- ScCu5Au4 (C2/m): SevenNet-0 (machine-learned potential) average volume per atom 15.3 A^3/atom